[BLYP] (11-20)-oriented BaIrO6Sb surface (space group P312), 8.0 Å film: largest spin moment on one atom = 0.500 μB
[PBEsol+SOC] AmOCl (space group P4/nmm): largest spin moment on one atom = 5.627 μB, largest orbital moment on one atom, in size = 1.490 μB
[vdW-DF2] CrBr2 (space group P42/mnm), (001) surface, 3.7 Å film: largest spin moment on one atom = 3.660 μB
[DFT (LDA)] AsCr4Mo8S8Se15 (space group P3m1) (remark: doubtful): largest spin moment on one atom = 0.106 μB
[DFT-PBEsol] (001)-oriented MoO6Sn2 surface (space group P42/mnm), 9.7 Å film: largest spin moment on one atom = 0.000 μB
[DFT (r2SCAN)] F6Mn2Sn (space group P-31m): largest spin moment on one atom = 4.427 μB
[DFT (LDA)] spinel Cr2Se4Zn: largest spin moment on one atom = 2.862 μB [observed: ordered moment = 3 μB (for Cr, 4.2 K)]
[HSE12] (10-10)-oriented CoF6Sn surface (space group R-3), 4.5 Å film: largest spin moment on one atom = 2.728 μB
[PBEsol+U] F8Mn3Zn (space group C222) (remark: not the ground state): largest spin moment on one atom = 4.718 μB
[HSEsol] WTi2O6 (space group P-31m), (10-10) surface, 12.9 Å film: largest spin moment on one atom = 0.690 μB
[DFT (r2SCAN)] chromia (Cr2O3) (space group Immm), (010) surface, 7.7 Å film (remark: not the ground state): largest spin moment on one atom = 2.914 μB
[AM05] GeKRbZn (space group Amm2), Va_Ge^{×} center (site 1 of 2), 32-atom cell: largest spin moment on one atom = 0.000 μB